Formula & Symmetry & System & Theory & Remark & Result \\
\hline
YB$_{4}$ & P4/mbm, tetragonal & substitutional Mo on the Y site, 1 in 8 & r2SCAN & - & substitution energy 5.2 eV \\
Sc$_{4}$Sr$_{3}$O$_{9}$ & R3, rhombohedral & substitutional Ca on the Sc site (site 2 of 4), 1 in 8 & LDA & - & net spin moment of the cell 0.996 μB; largest spin moment on one atom 0.229 μB \\
Sn3Ge3Si & Cm & - & PBEsol & - & formation energy 0.1 eV/atom \\
AlNiCeSi$_{3}$ & Cmcm, orthorhombic & - & PBEsol & - & volume 16 Å³/atom \\
Ca2RhIn3 & R-3m & - & HSEsol & - & density of states within about 0.4 eV of the Fermi level 0.405 states/eV per atom \\
Cd$_{5}$S$_{3}$Te$_{2}$ & Imm2, orthorhombic & - & PBEsol & - & bulk modulus 51 GPa \\
MgHfBi & I4/mmm & Cd substituting for Mg, 10% Cd & PBEsol & - & density of states within about 0.4 eV of the Fermi level 0.445 states/eV per atom \\
GaIn$_{4}$ScN$_{6}$ & P3, trigonal & neutral Ga-on-In antisite (site 1 of 2), 36-atom cell, from the pure elements & HSE06 & - & formation energy -1.1 eV \\
Sc$_{4}$P$_{3}$Se & Pm$\bar{3}$m, cubic & - & MS1 & - & volume 19 Å³/atom \\
AlInZnTe$_{4}$ & I$\bar{4}$, tetragonal & substitutional Hg on the In site, 1 in 5 & r2SCAN & - & lattice constant a 6.190 Å; lattice constant c 11.96 Å; mean distance from the doped site to its 4 nearest neighbours 2.832 Å; change in volume per atom -0.480 % \\
ZnRhSr$_{2}$ & R3m, rhombohedral & - & r2SCAN+D3(BJ) & - & density of states within about 0.2 eV of the Fermi level 0.711 states/eV per atom; mean Fermi velocity 4.263 10⁵ m/s \\
Ru3PtAl4 & R-3m & - & PET-MAD-S 1.6 (machine-learned potential) & without LO-TO splitting & highest zone-center phonon frequency 345 cm-1 \\
CrB-type SrGe & Cmcm & Ba substituting for Sr, 1 in 16 & LDA & - & density of states within about 0.4 eV of the Fermi level 0.388 states/eV per atom \\
SnCu$_{3}$(0001) surface & P6$_{3}$/mmc, hexagonal & 4.2 Å film & r2SCAN & - & density of states within about 0.2 eV of the Fermi level 0.503 states/eV per atom \\
RhNb & Pmma, orthorhombic & substitutional Ni on the Rh site (site 2 of 2), 1 in 12 & r2SCAN & doubtful: the cell, or its vacuum, may be too small for this result & mean distance from the doped site to its 12 nearest neighbours 2.784 Å \\
InZnAsSe(11$\bar{2}$0) surface & R3m, rhombohedral & 16.7 Å film & r2SCAN & - & electron affinity 4.2 eV \\
AuAgCl$_{4}$ & C2/c, monoclinic & - & r2SCAN+D3(BJ) & - & hole mass (harmonic mean over directions) 1.367 m_e \\
SnZnNbTi & Pmmm, orthorhombic & - & r2SCAN & - & lattice constant a 3.966 Å; lattice constant b 4.056 Å; lattice constant c 4.304 Å \\
Zn$_{7}$Hf$_{6}$(10$\bar{1}$1) surface & R$\bar{3}$m, rhombohedral & 4.4 Å film & vdW-DF3-opt2 & doubtful: it includes the strain energy of another functional's geometry & surface energy 1.9 J/m2 \\
Ni$_{2}$CoV$_{3}$Si$_{3}$ & P3m1, trigonal & - & MACE-MPA-0 (machine-learned potential) & - & shear modulus (Hill average) 38.64 GPa; Young's modulus (Hill average) 106.2 GPa; elastic constant C11 193.0 GPa; elastic constant C12 110.7 GPa; elastic constant C13 111.9 GPa; elastic constant C33 210.6 GPa \\
NiPS(010) surface & Pca2$_{1}$, orthorhombic & 11.0 Å film & HSE12s & - & computed band gap 0.0 eV \\
Sn$_{3}$MoVTe$_{10}$ & Cm, monoclinic & - & LDA & doubtful: it includes the strain energy of another functional's geometry & formation energy -0.1 eV/atom \\
CoPtO$_{2}$ & R$\bar{3}$m, rhombohedral & substitutional Sn on the Co site, 1 in 7 & PBEsol & - & substitution energy 0.9 eV \\
AgMgSe$_{2}$O$_{6}$ & C2/m, monoclinic & substitutional Bi on the Se site, 1 in 6 & PBEsol & - & substitution energy 1.0 eV \\
WSc$_{2}$Ba$_{3}$O$_{9}$ & P$\bar{3}$m1, trigonal & neutral missing O atom (next to 1 W), 30-atom cell, from the pure elements & HSE06 & doubtful: it includes the strain energy of another functional's geometry & formation energy 6.1 eV \\
Ca5ZnIn4 & - & (110) film, about 8 Å thick & r2SCAN & - & work function 3.5 eV \\
Cu$_{9}$NiPt$_{2}$ & Cmmm, orthorhombic & neutral missing Cu atom (site 3 of 4), 24-atom cell, from the pure elements & r2SCAN & - & formation energy 1.4 eV \\
In$_{6}$ZnSiN$_{8}$ & P$\bar{4}$2m, tetragonal & substitutional Sb on the Si site, 1 in 4 & SOGGA & doubtful: it includes the strain energy of another functional's geometry & substitution energy 4.0 eV \\
Mg8LaZn4 & I4/mmm & In substituting for Zn (site 1 of 2), 1 in 16 & PBEsol & doubtful & density of states within about 0.4 eV of the Fermi level 0.341 states/eV per atom \\
AlFe$_{2}$CrB$_{4}$ & Pmmm, orthorhombic & substitutional Zn on the Al site, 1 in 4 & r2SCAN & - & density of states within about 0.4 eV of the Fermi level 0.330 states/eV per atom; spin polarisation near the Fermi level 6.46 %; net spin moment of the cell 13.11 μB; largest spin moment on one atom 1.562 μB \\
Mo$_{2}$VCsO$_{8}$ & P$\bar{3}$, trigonal & substitutional Nb on the Mo site, 1 in 6 & rMS-RPBEl & doubtful: the cells may differ in a second way, such as a distortion that only some of them made, so their differences needn't come from the stated change & computed widest gap near the Fermi level 1.771 eV; computed gap between filled and empty levels 0.197 eV \\
SnNi$_{6}$TeSe(100) surface & I4mm, tetragonal & 3.7 Å film & r2SCAN & - & work function 4.5 eV \\